DFT results

At the DFT-r2SCAN level, a (010) slab of monoclinic Gd2Si2O7 (gadolinium disilicate) [P2_1/c] (5.5 Å film) shows a maximum local spin moment of 6.894 Bohr magnetons. According to r2SCAN+D3(BJ), a 2D sheet of rhombohedral VTe2 (vanadium(IV) telluride) [R3m] (3 layers) has a maximum local spin moment of 1.240 Bohr magnetons. At the DFT-HSE06 level, orthorhombic ordered MnCl0.5I2.5 [Amm2] shows a maximum local spin moment of 4.257 Bohr magnetons. At the DFT-HSE06 level, rhombohedral Rb2MnHgCl6 [R-3] (remark: not the ground state) shows a maximum local spin moment of 4.610 Bohr magnetons. At the DFT-PBEsol level, a (11-20) slab of rhombohedral CsReF6 [R-3] (4.0 Å film) shows a maximum local spin moment of 1.051 Bohr magnetons. According to vdW-DF2, Sc substituting for Ca (site 3 of 3) in Ca5Ga2N4 [P21/c] (1 in 20) (remark: doubtful) has a maximum local spin moment of 0.022 Bohr magnetons. At the r2SCAN+SOC level, substitutional selenium on the bromine site (Se_{Br}) in tetragonal ordered YOBr0.5I0.5 [P4mm] (1 in 4) (remark: doubtful: differences from other cells or methods may come from unequal k-meshes, smearings or other settings) shows a maximum local spin moment of 0.478 Bohr magnetons. At the DFT-HSE06 level, 6H-BaFeO3 [P6_3/mmc] shows a maximum local spin moment of 4.076 Bohr magnetons. At the DFT-HSE06 level, a (100) slab of tetragonal NaLi2CrO4 [I-42m] (5.0 Å film) shows a maximum local spin moment of 0.849 Bohr magnetons. According to HSE06+D3(BJ), a 2D sheet of monoclinic VPt2S3Se3 [Cm] (1 layer) has a maximum local spin moment of 1.302 Bohr magnetons. At the HSE12s level, triclinic Sr3LaTa2Fe2O12 [P1] shows a maximum local spin moment of 4.303 Bohr magnetons. At the DFT-HSE06 level, tetragonal U2O2Te [I4/mmm] shows a maximum local spin moment of 2.106 Bohr magnetons. According to DFT-PBEsol, a (110) slab of cubic Cs2KCrBr6 [Fm-3m] (7.9 Å film) has a maximum local spin moment of 2.834 Bohr magnetons. At the DFT-PBEsol level, Ca2VO3 [C2/m] shows a maximum local spin moment of 2.072 Bohr magnetons. According to TASK, monoclinic H2MnP2O7 [C2/c] has a maximum local spin moment of 4.683 Bohr magnetons. According to DFT-r2SCAN, orthorhombic Fe4Pd3Pt2 [Imm2] (remark: doubtful: the cells may differ in a second way, such as a distortion that only some of them made, so their differences needn't come from the stated change) has a maximum local spin moment of 3.302 Bohr magnetons and an energy of mixing ΔE_mix (reference states: Fe4Pd5 and Fe4Pt5, both in space group I4/mmm) of -16.47 meV/atom. According to DFT-r2SCAN, a (001) slab of monoclinic SrAgCrTe3 [P2_1/m] (9.4 Å film) has a maximum local spin moment of 3.572 Bohr magnetons. According to vdW-DF-C09, neutral antisite gallium on the phosphorus sublattice (Ga_{P}) (site 3 of 6) in monoclinic ordered In0.5Ga0.5P0.75As0.25 [Pm] (32-atom cell) has a maximum local spin moment of 0.002 Bohr magnetons. According to PBEsol+SOC, a (110) slab of orthorhombic MgVO3 [Cmcm] (9.3 Å film) has a maximum local spin moment of 0.980 Bohr magnetons and a largest absolute orbital contribution to an atom's magnetic moment of 0.018 Bohr magnetons. At the r2SCAN+rVV10 level, substitutional chromium on the niobium site (Cr_{Nb}) in 2H-niobium(IV) selenide [P6_3/mmc] (1 in 8) shows a maximum local spin moment of 2.711 Bohr magnetons. At the r2SCAN+rVV10 level, substitutional hafnium on the tungsten site (Hf_{W}) in scheelite-type strontium tungsten oxide (25% Hf) (remark: doubtful: the cells may differ in a second way, such as a distortion that only some of them made, so their differences needn't come from the stated change) shows a maximum local spin moment of 0.759 Bohr magnetons. At the PBEsol+SOC level, ScCo [Pm-3m] shows a maximum local spin moment of 0.187 Bohr magnetons and a largest absolute orbital contribution to an atom's magnetic moment of 0.009 Bohr magnetons. According to WC, neutral antisite aluminum on the phosphorus sublattice (Al_{P}) (site 1 of 3) in monoclinic ordered Ga0.75Al0.25P0.375As0.625 [Pm] (32-atom cell) has a maximum local spin moment of 0.007 Bohr magnetons. According to DFT-PBEsol, a (11-20) slab of rhombohedral KUF6 [R-3] (11.5 Å film) has a maximum local spin moment of 0.834 Bohr magnetons.